First-principles data

PBE0-D3(BJ)/SMD//B3LYP-D4 gives the aqueous cleavage of the Si-Ge bond of SiH2(OH)-Ge(GeH3)3 (a cluster model of SiGe) by water (3 further explicit waters, in pure water, direct path with no adduct) (remark: this method missed its lab check) a Gibbs free energy of the reactant complex relative to the separated reactants at 25 °C of 11.7 kJ mol⁻¹, a Gibbs free energy ΔG of transition state 1 (where Si–O forms, Si–Ge breaks and H is transferred) relative to the reactants at infinite separation at 25 °C of 65.9 kJ mol⁻¹, a free energy at 25 °C of the bond-cleaved intermediate with a new group on the centre, relative to the isolated reactants of 42.3 kJ mol⁻¹, a ΔG of TS2 vs. separated reactants (H transfer, 25 °C) of 45.0 kJ mol⁻¹ and a ΔG of the product complex vs. separated reactants (25 °C) of -48.1 kJ mol⁻¹.